First-principles data

Crystal & Space group & Case & Theory & Remark & CBM depth below vacuum [eV] & measured \\
\hline
triclinic AgP₁₅(11̄0) & P1̄ & P-terminated, with 2 P, 2 P, P and P beneath, from the bulk band edges & r2SCAN+rVV10 & - & 4.33 & - \\
monoclinic Mg₆SeS₅(111) & C2/m & Mg₂S₂-terminated, with Mg₂SeS beneath, from the bulk band edges & HSE06 & - & 2.38 & - \\
stannite copper magnesium tin sulfide(102) & - & Cu₂MgSnS₄-terminated, with Cu₂MgSnS₄ beneath, from the bulk band edges & HSE06 & - & 4.59 & - \\
half-Heusler ErAuSn & F-43m & (311) surface, ending in half a plane of Au over Sn, from the bulk band edges & r2SCAN & 4f levels left out & 3.94 & - \\
Ag2ZnI4 & Pmn21 & (110) surface, ending in Zn over I, from the bulk band edges & HSE06 & - & 3.32 & - \\
hexagonal yttrium oxide(101̄1) & P3̄m1 & terminated by a half layer of O, with Y beneath, from the bulk band edges & r2SCAN & - & 1.48 & Y2O3 (Ia-3): electron affinity = 1.84 eV \\
delta-GaSe & P63mc & (0001) surface, ending in Se over Ga, from the bulk band edges & HSE06 & - & 3.63 & GaSe (phase not stated): electron affinity = 3.35 eV \\
stannite Cu₂CdSiTe₄(001) & I4̄2m & terminated by a half layer of Cu, with 2 Te beneath, from the bulk band edges & r2SCAN+rVV10 & - & 3.85 & - \\
orthorhombic CsFe₂Se₃(110) & Cmcm & Se-terminated, with Cs beneath, from the bulk band edges & HSE06 & - & 2.99 & - \\
triclinic Ba₃Al₄O₉(001) & P1̄ & AlO-terminated, with 2 O beneath, from the bulk band edges & r2SCAN & - & 1.12 & - \\
triclinic Sc₂V₂O₇(010) & P1̄ & O-terminated, with O, Sc, V, O and O beneath, from the bulk band edges & r2SCAN+U & - & 3.91 & - \\
Ca3GeN3 & R-3 & (10-11) surface, ending in Ca over N, from the bulk band edges & HSE06 & - & 1.58 & - \\
Na5CoO2S & P4/mmm & (100) surface, ending in Na3CoO2 over Na2S, from the bulk band edges & r2SCAN & - & 1.83 & - \\
RbFeP2O7 & P21/c & (001) surface, ending in half a plane of O over half a plane of O and Rb, from the bulk band edges & r2SCAN+U & - & 4.88 & - \\
triclinic Cs₂Li₂GeO₄(101) & P1̄ & Li-terminated, with 2 Cs beneath, from the bulk band edges & r2SCAN & - & -0.67 & - \\
orthorhombic Ca₃AlSb₃(100) & Pnma & Sb-terminated, with Ca beneath, from the bulk band edges & HSE06 & - & 2.98 & - \\